MoFe3Si2 (P4/mmm), -0.8% uniaxial strain along [001] | HISS | calculated band gap 0.0 eV
AlNi4Y (Cmmm) | DFT (LDA) | V/N 13 A^3/atom